First-principles data

| formula | system | theory | effective coordination number of N | mean bond length of N [Å] |
|---|---|---|---|---|
| layered hexagonal (held flat) GaN with Ca on 16.7% of the cation sites and Zr on 16.7% of the cation sites | clamped to the wurtzite phase's (0001) plane at -2% biaxial strain, one quasi-random Ga32Ca8Zr8N48 cell | r2SCAN+rVV10 | 2.9 | 1.909 |